When Co diffusion along the symmetrical [1-10] tilt boundary (Σ = 3, (112) boundary plane) in face-centred cubic Cu is calculated with PBEsol (remark: the same calculation in r2SCAN missed its lab check), the energy penalty for substitutional occupancy by Co relative to its most stable state there is 0.00 eV.